Computed values

formula	space group	functional	transverse speed of sound in a polycrystal [km/s]	elastic Debye temperature [K]
ordered CaSi0.5Ge1.5O5	P-1, No. 2	rigid-ion Morse (force field)	2.842	420.6
Ca2Se2SrTe	Cm, No. 8	PET-OMat-S (machine-learned potential)	2.524	267.4
HgI4In2Sn	C2/m, No. 12	DFT-PBEsol	1.079	110.0
MoPd3Se8	R-3, No. 148	SevenNet-l3i5 (machine-learned potential)	1.470	181.9
Lu2SSe2	Immm, No. 71	DFT-PBEsol	2.114	238.4
CdCu2GeSSe3	P1, No. 1	PET-OMat-S (machine-learned potential)	2.104	246.8
Ti8CN	Fm-3m	PET-MAD-S 1.6 (machine-learned potential)	3.706	504.3
InNi4Sn7	P-43m, No. 215	MACE-MPA-0 (machine-learned potential)	1.929	234.4
ordered K1.5Na0.5HOCl	Pm, No. 6	MACE-MPA-0 (machine-learned potential)	1.939	235.2
ordered Cs2AuP0.5As0.5	Amm2, No. 38	DFT-PBEsol	0.992	102.3
Pb5SnTe6	C2/m	HISS	1.924	196.0
AuRbS2	Pmmm, No. 47	DFT-PBEsol	1.431	158.1
BiInS5Sr2	Cmc2_1, No. 36	DFT-PBEsol	2.229	255.0
AgBe4LiNa2Sb4	C2/m, No. 12	DFT-PBEsol	2.152	262.9
CdZn3SeTe3	Amm2	DFT-PBEsol	1.944	213.3
BaPb3S6Sr2	C2/m, No. 12	DFT-PBEsol	2.271	250.4